Simulation summary

When In on Hf's site next to Ta on Hf's site in monoclinic HfO2 [P21/c] (charge +1, spin 1/2, about C1 symmetry, nucleus: Ta with 7 O at 1.93 to 2.25 Å, part of the defect, 3.71 Å from the atom with the most spin) is calculated with HSE06 (remark: transition-metal guests' couplings missed their lab check; the PAW potential made test molecules' isotropic parts too large; the isotropic part lacks core polarization; in a test radical the isotropic part was over 25% off the all-electron value), the ¹⁸¹Ta hyperfine matrix eigenvalue with the smallest absolute value is -1.69 MHz, the ¹⁸¹Ta hyperfine matrix eigenvalue with the middle absolute value is -2.39 MHz and the ¹⁸¹Ta hyperfine tensor principal value of largest magnitude is -2.69 MHz.